According to PET-OMat-S (machine-learned potential), MgZnO₂ [No. 123] (-1.5% uniaxial strain parallel to [100]) has an energy relative to the unstrained cell of 1.711 meV/atom and a uniaxial stress, positive in tension of -3.713 GPa.

According to GGA-PBEsol, BiInO₃ (bismuth indate) [No. 155] ([11̄00]–[112̄0] shear strain: +0.75%) has an energy relative to the unstrained cell of 0.121 meV/atom and a shear stress of 0.366 GPa.

At the LDA level, cubic potassium antimonide shows a lowest optical phonon at the zone centre (negative if imaginary) of 65.44 cm⁻¹.

At the GGA-PBE level, RbLiTa2O6 [R3] (on the lattice of KLiTa2O6) shows a calculated band gap of 2.86 eV.